DFT results

Cu2ZnO4 (I41/amd)
functional: LAK
remark: doubtful: it includes the strain energy of another functional's geometry
energy difference ΔE with respect to the I41/a phase: -74.02 meV atom⁻¹